At the PET-MAD-S 1.6 (machine-learned potential) level, Ga3PAs2 (P3m1, trigonal) (+1% biaxial strain in the (0001) plane) (remark: without LO-TO splitting) shows an ω_max(Γ) of 346 cm^-1. According to PET-OMAD-S (machine-learned potential), ordered In0.5Ga0.5Se0.25Te0.75 (Fmm2, orthorhombic) (+2.4% biaxial strain in the (001) plane, other dimensions held) (remark: without LO-TO splitting) has an ω_max(Γ) of 229 cm^-1. According to MACE-MPA-0 (machine-learned potential), Al3TaO7 (C222_1, orthorhombic) (remark: without LO-TO splitting) has an ω_max(Γ) of 972 cm^-1. According to PET-OMAD-S (machine-learned potential), TaNbN (Cm, monoclinic) (remark: without LO-TO splitting) has an ω_max(Γ) of 595 cm^-1.